Simulation summary

cubic gallium monoarsenide, Mg–vacancy defect pair (Mg_Ga–V_As), charge state -2 by r2SCAN (remark: such values missed their lab check; one k-point can split like atoms by about 0.3 eV) → initial-state As 3d binding-energy shift from the perfect crystal (mean over 2 atoms 3.2 Å from the defect's centre, the lower in value of 2 sorts there) -0.91 eV, initial-state As 3d binding-energy shift from the perfect crystal (one atom 3.2 Å from the defect's centre, the higher in value of 2 sorts there) -0.75 eV, initial-state As 3d binding-energy shift from the perfect crystal (mean over 2 atoms 3.8 Å from the defect's centre) -0.38 eV, initial-state As 3d binding-energy shift from the perfect crystal (one atom 4.0 Å from the defect's centre) -0.65 eV, initial-state As 3d binding-energy shift from the perfect crystal (one atom 4.1 Å from the defect's centre) -0.70 eV, initial-state As 3d binding-energy shift from the perfect crystal (one atom 4.5 Å from the defect's centre) -0.46 eV